polar o-HfO2 with 6.25% of the cations replaced by Ca and 3.12% of the O sites left vacant as compensation, Hf30Ca2O62 SQS (one configuration), (001) film strained biaxially by +2%, collective polarization reversal with role reversal of polar and spacer layers by r²SCAN+rVV10 -> transition-state volume per cation 34.49 Å^3, theoretical bandgap energy (at the transition state) 4.01 eV
polar o-HfO2 with 12.5% of the cations replaced by Al and 3.12% of the O sites left vacant as compensation, Hf28Al4O62 SQS (one configuration), (111) film strained biaxially by -2%, collective polarization reversal, anions crossing the cation planes, Pbcm-mediated by r²SCAN+rVV10 (remark: a more distorted form of the stress-free polar phase is lower) -> transition-state volume per cation 31.26 Å^3, theoretical bandgap energy (at the transition state) 3.73 eV
polar orthorhombic Hf0.5Zr0.5O2 with Ti substituting for 12.5% of the cations, Hf14Zr14Ti4O64 SQS (one configuration), (111) film strained biaxially by 0%, collective polarization reversal, anions crossing the cation planes, Pbcm-mediated by r²SCAN+rVV10 -> transition-state volume per cation 32.37 Å^3, theoretical bandgap energy (at the transition state) 3.42 eV
wurtzite Zn0.67Mg0.33O:In with 12.5% cation-site substitution and 6.25% of cation sites vacant for charge compensation, no applied stress, one quasirandom Zn23Mg16In6O48 supercell, single-domain homogeneous reversal by way of the h-BN-type structure by r²SCAN+rVV10 -> transition-state volume per cation 23.31 Å^3, c/a ratio at the transition state 1.318, theoretical bandgap energy (at the transition state) 1.57 eV